Q: What does rev-vdW-DF2 with spin-orbit coupling give for the PtSe2 monolayer supported on a polar α-In2Se3-like In2Te3 monolayer (2×2/√3×√3 supercell rotated by 30°, polar layer strained to match, change as the dipole flips from pointing away from PtSe2 to pointing toward it) (remark: not checked against measurements)?
A: The shift in mean atomic-site electrostatic potential of PtSe2 with respect to that of the polar layer is 0.715 V.